According to r²SCAN molecular dynamics, the recoil ejection of HfF from the surface of fluorinated monoclinic HfO2(-111) surface with 18.3 F atoms per nm² (kick along the outward surface normal applied to HfF as a unit, bridging ligands included, 3 Hf-O, 3 Hf-F and 1 F-Hf surface bonds, Hf 2.23 Å beneath the topmost atom, 1.31 nm² supercell, T = 0 K) (remark: not checked against measurements) has an estimated final outward KE of escaped HfF2O following a recoil of 22.28 eV of 3.46 eV and an estimated final outward KE of escaped HfF2O following a recoil of 27.3 eV of 9.68 eV.